DFT results

| Compound | Case | Theory | Remark | Bader charge of Cu (ground state) [e] | Bader charge of Cu (with the core hole, counting its charge) [e] |
|---|---|---|---|---|---|
| bare Cu(111) | surface Cu atom (bonded to 9 Cu, and to Si of the adsorbate; level with the adsorbate-free surface's top heavy atom) beside the adsorbed product of the step SiH4 → SiH3* + H*, coverage 1.14 per nm² | r2SCAN on r2SCAN+rVV10 geometries | the product may have lower forms | -0.06 | 0.45 |